{"formula": "LiTlTcF6", "sg": "P-31c", "xc": "r2SCAN", "mean Bader charge (Li) [e]": 0.92, "mean Bader charge (Tl) [e]": 0.94, "mean Bader charge (Tc) [e]": 2.40, "mean Bader charge (F) [e]": -0.71}
{"formula": "GeF2", "sg": "Pnma", "xc": "r²SCAN+rVV10", "mean Bader charge (Ge) [e]": 1.54, "mean Bader charge (F) [e]": -0.77}
{"formula": "Co3TeO8", "sg": "R-3m", "xc": "r²SCAN+U+rVV10", "mean Bader charge (Co) [e]": 1.55, "mean Bader charge (Te) [e]": 3.31, "mean Bader charge (O) [e]": -1.00}
{"formula": "Mn2GaN", "sg": "C2/m", "xc": "r2SCAN", "mean Bader charge (Mn) [e]": 0.95, "mean Bader charge (Ga) [e]": -0.35, "mean Bader charge (N) [e]": -1.55}